Calculated properties

3C-SiC [F-43m], N on C's site next to a vacancy of Si, 3C polytype, charge -1, spin 1, about C3v symmetry | DD-PBE0 on HSE06 geometries | net spin on all the C atoms: 1.89 electrons | net spin on all the N atoms: 0.00 electrons | net spin on all the Si atoms: 0.10 electrons